DFT results

HSE06+D3 gives CdNaSb (space group Pnma) a calculated E_g of 0.52 eV.
r2SCAN meta-GGA predicts that LuAg2 (space group I4/mmm) has a density ρ of 10.78 g/cm³, an energy of cohesion of 3.67 eV/atom and a total DOS at the Fermi energy of 0.32 per eV per atom.
r2SCAN meta-GGA gives M-niobia a net magnetization of 0.00 μB/atom.
r2SCAN+rVV10 gives Pt₂ScSi (space group Cmcm) a cell volume per atom of 15.7 Å³ per atom.
HSE06 hybrid DFT gives InLaSrTe₃ (space group Imm2) a calculated smallest direct gap of 1.32 eV and a density ρ of 5.40 g/cm³.
evGW0 from r2SCAN gives NbNaOCl₄ (space group C2) an evGW0 direct band gap of 5.19 eV.
HSE06 hybrid DFT gives Ni₃Tl₂S₄ (space group Fmmm) a calculated E_g of 1.35 eV.
r2SCAN+D4 gives silver bismuth disulfide (AgBiS₂) (space group R-3m) a ΔE_f of -0.33 eV/atom. As measured, AgBiS2 (phase not stated) has a formation enthalpy of -118.6 kJ/mol (298 K, EMF).